## CdCo2F6 (P-31m)
r2SCAN+U results
root mean square atomic displacement (Cd, ∥ c, 298 K): 0.084 Å
Cd RMS displacement ⊥ c at 298 K: 0.089 Å
root mean square atomic displacement (Co, ∥ c, 298 K): 0.107 Å
Co RMS displacement ⊥ c at 298 K: 0.081 Å
root mean square atomic displacement (F, ∥ c, 298 K): 0.124 Å
F RMS displacement ⊥ c at 298 K: 0.109 Å

## filled skutterudite ThRu4P12, electron carriers
r2SCAN with spin–orbit coupling results
remark: The undoped crystal's own electrons and holes change the coefficient by 10 μV/K or more up to 10¹⁹ per cm³ at 300 K, up to 10²⁰ at 600 K and up to 10²⁰ at 900 K, and the second set's often at heavier doping and lower temperature too. Those values, of which some even have their sign reversed, hang on the gap, and on giving electrons and holes the same relaxation time. r2SCAN usually makes a gap too narrow. HSE06 gives these bands a gap of 0.37 eV
Seebeck coefficient (1e+18 cm⁻³ doping, 900 K): 59 μV/K
Seebeck coefficient (1e+19 cm⁻³ doping, 900 K): 43 μV/K
Seebeck coefficient (1e+20 cm⁻³ doping, 900 K): -138 μV/K
Seebeck coefficient (1e+21 cm⁻³ doping, 900 K): -210 μV/K

## In2GeSe4 (C2/m), holes
HSE06 with spin–orbit coupling results
Seebeck coefficient (1e+18 cm⁻³ doping, 900 K): 20 μV/K
Seebeck coefficient (1e+19 cm⁻³ doping, 900 K): 337 μV/K
Seebeck coefficient (1e+20 cm⁻³ doping, 900 K): 261 μV/K
Seebeck coefficient (1e+21 cm⁻³ doping, 900 K): 105 μV/K

## kesterite AgCuZnSnSe4, at 300 K
r2SCAN+rVV10 results
κph: 1.9 W/(m K)
lattice thermal conductivity without isotope scattering: 1.9 W/(m K)
phonon thermal conductivity κph in grains of size 100 nm: 1.1 W/(m K)
lattice thermal diffusivity: 1.2 mm²/s
isochoric heat capacity Cv: 1.63 MJ/(m³ K)
heat-capacity-weighted anharmonic phonon linewidth as a percentage of frequency: 4.6

## Sc5Sn3 (P63/mcm, #193)
r²SCAN results
a-axis thermal pressure coefficient at 300 K: 2.6 MPa/K
thermal pressure coefficient along the b axis at 300 K: 2.6 MPa/K
thermal pressure coefficient along the c axis at 300 K: 2.4 MPa/K

## Pt3Sb (I4/mmm, #139)
r²SCAN results
remark: has imaginary modes; without LO-TO splitting
highest Γ-point phonon frequency: 165 1/cm

## hexagonal elpasolite Cs2NaCrF6, at 300 K
r2SCAN+U results
κph: 1.3 W/(m K)
lattice thermal conductivity without isotope scattering: 1.3 W/(m K)
phonon thermal conductivity κph in grains of size 100 nm: 1.0 W/(m K)
lattice thermal diffusivity: 0.59 mm²/s
isochoric heat capacity Cv: 2.15 MJ/(m³ K)
heat-capacity-weighted anharmonic phonon linewidth as a percentage of frequency: 4.9

## Cr2MoF8 (C2/m, #12)
r2SCAN+U results
percent change in lattice parameter a per 1% change in volume: 0.45
Δb/b (%) per 1% ΔV/V: 0.18
per cent change in c-axis length for a unit-cell volume change of 1 per cent: 0.35